First-principles data

Formula & Symmetry & Theory & Lowest optical phonon at the zone centre (negative if imaginary) [cm⁻¹] \\
\hline
ScIn2AlN4 & P4/mmm & SevenNet-l3i5 (machine-learned potential) & -272.2 \\